{"compound": "TiMoCu", "space_group": "P4/nmm, tetragonal", "method": "r2SCAN", "ρλ figure of merit for c-axis transport [10⁻¹⁶ Ω m²]": 16.00}
{"compound": "Sr2H3F", "space_group": "Pn-3m, cubic", "method": "PBEsol", "hole effective mass (harmonic mean over directions) [mₑ]": 0.375, "polycrystalline shear modulus in the Voigt-Reuss-Hill approximation [GPa]": 28.62, "Hill Young's modulus EH [GPa]": 71.24, "maximum zone-centre vibrational frequency of the computational cell [cm-1]": 976.7, "mixing energy relative to SrF2 and SrH2 in the Fm-3m structure [meV per atom]": -3.146, "ν_VRH": 0.245}
{"compound": "Ta2HfAsP2", "space_group": "Amm2", "method": "PBEsol", "electronic DOS in a window of about ±0.2 eV centered on the Fermi energy [states/eV per atom]": 0.651, "polycrystalline shear modulus in the Voigt-Reuss-Hill approximation [GPa]": 110.0, "Hill Young's modulus EH [GPa]": 274.4, "unscreened plasma energy averaged over polarisation directions [eV]": 3.093, "ρ0λ averaged over transport directions [10⁻¹⁶ Ω m²]": 17.04, "ν_VRH": 0.248}
{"compound": "TaGa2Al", "space_group": "I4/mmm, tetragonal", "method": "LDA", "E_form [eV per atom]": -0.24}